formula & space group & system & method & remark & result \\
\hline
O13Pb4Sb2Zr2 & Imm2, orthorhombic & under 3 GPa & r²SCAN & - & electron effective mass 0.36 mₑ \\
CuAu-I ordered As2GaIn & P-4m2, tetragonal & under 1.5 GPa & PET-MAD-S 1.6 (machine-learned potential) & - & lowest optical phonon frequency at Γ (imaginary shown as negative) 63.97 cm-1 \\
BiKO6Ti2 & P4/mmm, tetragonal & - & r²SCAN & - & ΔHf -2.6 eV/atom \\
BiO2ScTe & I4mm, tetragonal & - & PET-OMAD-S (machine-learned potential) & - & cell volume per atom 18 Å3/atom \\
Cr2Nb8Si3Sn3 & Fmm2, orthorhombic & - & PBE & - & cell volume per atom 17 Å3/atom \\
GaO4Sb & P3_121, trigonal & lattice fixed to that of GaAsO4 & PBE0@PBE & - & calculated E_gap 4.4 eV \\
CrMoN2 & P-3m1, trigonal & -0.75% biaxial strain parallel to (11-20) & optB88-vdW & doubtful & density of electronic states g(E) within roughly 0.2 eV on either side of the Fermi level 0.666 states/eV per atom; ⟨vF⟩ 4.413 10⁵ m/s \\
WMo3SeTe7 & P3m1 & - & r2SCAN+rVV10 & doubtful & electron effective mass 0.49 mₑ \\
FH4N-I & - & applied [1-100]–[0001] shear of +4.5% & HSE06@PBE & - & calculated direct band gap 8.230 eV \\
Ca2H6Os & Fm-3m, cubic & - & PBE & without LO-TO splitting & ω_max(Γ) 1928 cm-1 \\
GaAlPSb & P3m1 & - & PBE+D3 & - & G_VRH 36.31 GPa; Hill Young's modulus EH 91.34 GPa; elastic modulus C11 116.6 GPa; elastic modulus C12 40.60 GPa; elastic modulus C13 27.88 GPa \\
CoFeK2Se4 & C2, monoclinic & +2.4% (001) biaxial strain, out-of-plane dimension fixed & PBEsol & - & density of electronic states g(E) within roughly 0.2 eV on either side of the Fermi level 0.488 states/eV per atom; spin polarization near the Fermi level 89.26 %; maximum spin magnetic moment on a single atom 2.760 μ_B \\